Calculated properties

formula & space group & method & remark & formation enthalpy [eV/atom] \\
\hline
Al$_3$In$_3$N$_4$P$_2$ & #156 & PBE+D3 & doubtful: it includes the strain energy of another functional's geometry & -0.4 \\
ordered Ta$_{0.5}$Nb$_{0.5}$N & #44 & GGA-PBE & - & -1.2 \\
NbTi$_2$HfSi$_4$ & #47 & GGA-PBE & - & -0.5 \\
Ti$_2$AgScO$_6$ & #121 & GGA-PBEsol & doubtful: it includes the strain energy of another functional's geometry & -2.6 \\
LaGaO3 & Imma & vdW-DF-cx & - & -2.9 \\
SnWNiBaO$_6$ & #216 & GGA-PBEsol & - & -1.9 \\
AlYB$_2$N$_4$ & #156 & PET-OMat-S (machine-learned potential) & - & -0.6 \\
AlMoN$_2$ & #156 & PET-OMAD-S (machine-learned potential) & - & -0.8 \\
NiIr$_2$TiSi$_4$ & #6 & GGA-PBE & - & -0.4 \\
Ba2ZrTiO6 & Pmm2 & r²SCAN & doubtful: it includes the strain energy of another functional's geometry & -3.5 \\
AlTc$_2$ & #139 & MS2 & - & -0.4 \\
In$_3$NPAs & #156 & LDA & doubtful: it includes the strain energy of another functional's geometry & 0.0 \\
MnCo2 & P-3m1 & GGA-PBE & - & 0.1 \\
SnMg$_2$SiAs$_4$ & #82 & GGA-PBEsol & - & -0.3 \\
Al4PN3 & P-43m & GGA-PBE & - & -0.9 \\
TiCaSrO$_4$ & #107 & GGA-PBE & - & -3.1 \\